DFT results

Pt₂SiSr(112̄0) in P6₂22, No. 180 (10.3-Å-thick slab) was studied in DFT (PBEsol), where its surface energy equals 1.45 J/m².

Within MACE-MPA-0 (machine-learned potential), Si₆V₂W(001) in C222, No. 21 (12.7-Å-thick slab) is found to have a surface energy of 1.86 J/m².

Within r2SCAN meta-GGA, In₄IrRh₂(101̄1) in R3̄m, No. 166 (3.8-Å-thick slab) is found to have a surface energy of 1.26 J/m².

Within PET-OMat-S (machine-learned potential), Cu₅NiPt₂(112̄0) in R3m, No. 160 (5.3-Å-thick slab) is found to have a surface energy of 1.84 J/m².

PtSrZn(010) in Pnma, No. 62 (6.7-Å-thick slab) was studied in HSE03+SOC (remark: doubtful: it includes the strain energy of another functional's geometry), where its surface energy equals 0.85 J/m².

Within DFT (PBEsol), PdPt₃(0001) in P6₃/mmc, No. 194 (7.0-Å-thick slab) is found to have a surface energy of 1.62 J/m².

The (001) surface of perovskite LuGaO3 in Pnma (10.3 Å film) was studied in TM (remark: doubtful: it includes the strain energy of another functional's geometry), where its surface energy equals 1.72 J/m².

Within DFT-LDA, the (110) surface of LaYAgAl in P4mm (7.6 Å film) (remark: doubtful: it includes the strain energy of another functional's geometry) is found to have a surface energy of 1.13 J/m².

Within HSE06 hybrid DFT, Ag₂Pd(100) in Pnma, No. 62 (11.5-Å-thick slab) (remark: doubtful: it includes the strain energy of another functional's geometry) is found to have a surface energy of 1.10 J/m².

Within r2SCAN meta-GGA, the (010) surface of LaYPd2In4 in Amm2 (9.1 Å film) is found to have a surface energy of 1.08 J/m².

As₂CoCr(010) in Pmn2₁, No. 31 (10.7-Å-thick slab) was studied in HISS (remark: doubtful: it includes the strain energy of another functional's geometry), where its surface energy equals 1.28 J/m².

Within DFT (PBEsol), ordered Hf₀.₈Ti₀.₂Zn(110) in P4/mmm, No. 123 (4.6-Å-thick slab) is found to have a surface energy of 2.00 J/m².

Within r2SCAN meta-GGA, the (100) surface of WTiSiGe3 in C2 (10.5 Å film) is found to have a surface energy of 1.47 J/m².

IrNi₂Zn₃Zr₃(101̄0) in P6̄2m, No. 189 (12.2-Å-thick slab) was studied in DFT (PBEsol), where its surface energy equals 2.18 J/m².

Within r²SCAN+D3(BJ)-ATM+SOC, CdSe₂Te₃Zn₄(010) in Cm, No. 8 (8.5-Å-thick slab) (remark: doubtful: it includes the strain energy of another functional's geometry) is found to have a surface energy of 0.42 J/m².

Al₄NiRh₂Ru(110) in P4mm, No. 99 (4.2-Å-thick slab) was studied in r²SCAN+rVV10, where its surface energy equals 2.48 J/m².

Within r2SCAN meta-GGA, AgBaBiS₃(001) in P2₁/m, No. 11 (8.8-Å-thick slab) is found to have a surface energy of 0.38 J/m².

Co₅TaV₂(100) in I4/mmm, No. 139 (9.0-Å-thick slab) was studied in r2SCAN meta-GGA (remark: doubtful: it includes the strain energy of another functional's geometry), where its surface energy equals 3.17 J/m².

Within r2SCAN meta-GGA, Au₅Cu₆Ni(010) in Cmmm, No. 65 (17.5-Å-thick slab) is found to have a surface energy of 1.27 J/m².

CSiV₃(110) in Cmcm, No. 63 (5.8-Å-thick slab) was studied in HSE06 hybrid DFT (remark: doubtful: it includes the strain energy of another functional's geometry), where its surface energy equals 3.08 J/m².

The (100) surface of Ag4Zn3 in I4/mmm (4.6 Å film) was studied in r2SCAN meta-GGA, where its surface energy equals 1.15 J/m².

Ba₂LaRh(100) in P4/nmm, No. 129 (10.2-Å-thick slab) was studied in DFT (PBEsol), where its surface energy equals 0.64 J/m².

The (100) surface of AgCd2AlO4 in I-42m (5.1 Å film) was studied in r²SCAN+rVV10, where its surface energy equals 1.47 J/m².

Within HSE06 hybrid DFT, AgBaFS(100) in P4/nmm, No. 129 (4.2-Å-thick slab) is found to have a surface energy of 0.53 J/m².

Fe₂GaMn(100) in Immm, No. 71 (8.8-Å-thick slab) was studied in r2SCAN meta-GGA, where its surface energy equals 1.77 J/m².

AgSbSe₃(100) in C2/m, No. 12 (20.4-Å-thick slab) was studied in r2SCAN meta-GGA, where its surface energy equals 0.26 J/m².

FePt₃(100) in I4/mmm, No. 139 (3.9-Å-thick slab) was studied in N12 (remark: doubtful: it includes the strain energy of another functional's geometry), where its surface energy equals 2.16 J/m².

MgO₈Ti₄(001) in F4̄3m, No. 216 (12.6-Å-thick slab) was studied in BEEF-vdW (remark: doubtful: it includes the strain energy of another functional's geometry), where its surface energy equals 0.65 J/m².

Within HSE06 hybrid DFT, CuLa₂Si(112̄0) in R3m, No. 160 (6.3-Å-thick slab) (remark: doubtful: it includes the strain energy of another functional's geometry) is found to have a surface energy of 0.95 J/m².

The (100) surface of Pd2In3 in P4/mbm (7.3 Å film) was studied in PET-MAD-S 1.6 (machine-learned potential), where its surface energy equals 0.97 J/m².

Within r²SCAN+D4, Ac₂MgO₄(100) in I4/mmm, No. 139 (9.8-Å-thick slab) is found to have a surface energy of 1.37 J/m².

Within HSE06 hybrid DFT, Pd₂W(100) in Immm, No. 71 (6.9-Å-thick slab) (remark: doubtful: it includes the strain energy of another functional's geometry) is found to have a surface energy of 2.55 J/m².